With DFT-PBEsol, we obtain for the (110) surface of TiNbSi4 (F222) (4.1 Å film) a mean NN distance of 2.489 Å, a slab thickness between the outermost nuclei of 2.277 Å and a shortest interatomic contact of 2.447 Å. Calculations on a two-dimensional structure of iron(II) sulfide (P4/nmm) (number of layers: 4) with DFT (LDA) (remark: doubtful) yield a cleavage energy of 0.3 J/m^2.